{"compound": "La4ZrN5", "space_group": "I4/m", "method": "DFT (PBEsol)", "enthalpy of formation [eV atom⁻¹]": -1.47}
{"compound": "Ga3P2As", "space_group": "Immm, orthorhombic", "method": "rSCAN", "N(E) within ~0.2 eV of EF [states/eV per atom]": 0.496}
{"compound": "Pb2Hg3CdSi2P8", "space_group": "C2, monoclinic", "method": "PET-OMAD-S (machine-learned potential)", "shear modulus (VRH average) [GPa]": 26.40, "Young's modulus (Voigt–Reuss–Hill average) [GPa]": 69.83, "Poisson's ratio (Hill)": 0.322, "longitudinal sound velocity vl (polycrystalline) [km/s]": 3.995, "transverse elastic wave velocity in the polycrystal [km/s]": 2.046, "θD from elastic constants [K]": 238.0}
{"compound": "TaCu2Al", "space_group": "P4/mmm", "method": "PET-OMat-S (machine-learned potential)", "shear modulus (VRH average) [GPa]": 64.43, "Young's modulus (Voigt–Reuss–Hill average) [GPa]": 169.3, "single-crystal elastic constant C11 [GPa]": 204.1, "single-crystal elastic constant C12 [GPa]": 121.7, "single-crystal elastic constant C13 [GPa]": 133.9, "single-crystal elastic constant C33 [GPa]": 175.8}